When monoclinic CuGa<sub>3</sub>O<sub>5</sub> (space group P2<sub>1</sub>) is calculated with r2SCAN meta-GGA, the density is 6.01 g/cm3, the decomposition energy (negative if stable) is 45 meV atom⁻¹ and the atomization energy per atom is 4.74 eV per atom. When tetragonal K<sub>2</sub>SnI<sub>6</sub> (space group I4/m) is calculated with r2SCAN+rVV10 (remark: the crystal is unstable), the energy required to liberate iodine as a solid is 0.20 eV per I atom. We ran r2SCAN+rVV10 on 2H-niobium diselenide (remark: the magnetic order is undecided) and found that its highest magnetic moment on any atom is 0.54 μ_B, its magnetic polarization J is 0.15 T, its magnitude of the spin polarization at the Fermi level is 55 % and its E(lowest non-FM order) − E(FM) is 2 meV per magnetic atom. We ran DFT (PBEsol) on rhombohedral V<sub>6</sub>CSb<sub>2</sub>Te<sub>2</sub> (space group R-3m) and found that its magnetic moment is 0.00 μB/atom. We ran a learned potential, quasi-harmonic to first order, on a structure that the potential relaxed and DFT didn't on MgIr2Zn5 (space group P4/mmm) and found that its coefficient of linear thermal expansion parallel to c at 300 K (machine learning force field) is 16.3 ×10⁻⁶ K⁻¹. When AuSbO (space group P21/c) is calculated with r2SCAN+rVV10, the magnetic moment is 0.00 μB/atom. We ran r2SCAN+U on monoclinic Cu<sub>2</sub>MnIn<sub>2</sub>V<sub>4</sub>O<sub>16</sub> (space group C2/m) and found that its B<sub>0</sub> is 111 GPa. When triclinic PrZn<sub>3</sub>WN<sub>5</sub> (space group P1) is calculated with r2SCAN meta-GGA, the E<sub>f</sub> is -0.58 eV per atom. We ran r2SCAN+rVV10 on Mo2S7 (space group P3) and found that its E<sub>f</sub> is -0.62 eV per atom. We ran derived from the RPA on formation and cohesion (on r2SCAN's orbitals) on tetragonal Ba<sub>2</sub>HfO<sub>4</sub> (space group I4/mmm) and found that its RPA formation energy per O atom is -6.03 eV. We ran HSE06 hybrid DFT on orthorhombic SnNbO<sub>3</sub>F (space group Pna2<sub>1</sub>) and found that its atomic volume is 17.6 A^3/atom. We ran r2SCAN meta-GGA on orthorhombic NaCu<sub>2</sub>O<sub>2</sub> (space group Pnma) and found that its spin-spiral energy gain over the lowest collinear state is 0.4 meV per magnetic atom. When NbV3O10 (space group P-4m2) is calculated with r2SCAN+rVV10, the E<sub>f</sub> is -2.54 eV per atom. We ran r2SCAN meta-GGA on orthorhombic ZrTi<sub>2</sub>Cu (space group Cmcm) and found that its E<sub>f</sub> is -0.01 eV per atom. When SrNiF6 (space group R-3) is calculated with r2SCAN meta-GGA, the shear modulus μ is 10 GPa and the elastic modulus (E) is 28 GPa. We ran r2SCAN meta-GGA on YMn2Si2 (space group I4/mmm) and found that its density is 5.36 g/cm3, its decomposition energy (negative if stable) is -49 meV atom⁻¹, its atomization energy per atom is 4.61 eV per atom and its N(E<sub>F</sub>) is 0.38 per eV per atom. When it is measured, the density is 5.18 g/cm³ (ThCr2Si2 type, powder, 293 K, from lattice constants, neutron diffraction).